Compound  Symmetry  Functional  Remark  Formation energy from the elements [eV/atom]  expt.
CuGaBr4  I-4  r²SCAN+rVV10  doubtful: it relaxed to a cell whose proportions differ from the given one's by over 8%  -1.0  -
BaCaIrZn6  P3m1  r²SCAN+SOC  -  -0.2  -
In3Al2P2N2As  Pm  r²SCAN  -  -0.3  -
Ga4As3Bi  P-43m  HSE  -  -0.3  -
Ag3Hg2In3Te8  P-4  PET-MAD-S 1.6 (machine-learned potential)  -  -0.3  -
α-sodium vanadium trioxide  -  SOGGA  doubtful: it includes the strain energy of another functional's geometry  -2.3  formation enthalpy = -274.04 kcal/mol (298 K)
GdTlSe2  R-3m  HSE  doubtful: it includes the strain energy of another functional's geometry  -1.5  -
TaNiP  Pnma  r²SCAN+rVV10  -  -0.8  -
lanthanum(III) sulfide  C2/m  r²SCAN+SOC  doubtful: it includes the strain energy of another functional's geometry  -2.4  La2S3 (phase not stated): formation enthalpy = -1284 kJ/mol (298 K)
KRb4AuO2Te  P4/mmm  MACE-MPA-0 (machine-learned potential)  -  -1.1  -
Sb8SeS5Te6  Cm  N12  doubtful: it includes the strain energy of another functional's geometry  -0.1  -
Hf4ZrTiS2Se10  P1  PET-OMAD-S (machine-learned potential)  doubtful: it includes the strain energy of another functional's geometry  -1.3  -
TiSiGe  P2/c  LDA  doubtful: it includes the strain energy of another functional's geometry  -0.6  -
Ta5Pd  Cmmm  MACE-MPA-0 (machine-learned potential)  -  -0.1  -
BeOsSi  I4mm  PET-OMat-S+D3(BJ) (machine-learned potential)  -  -0.5  -
ordered Cr2Mo0.5W0.5S2Se4  Cm  PET-OMat-S (machine-learned potential)  doubtful: it includes the strain energy of another functional's geometry  -0.6  -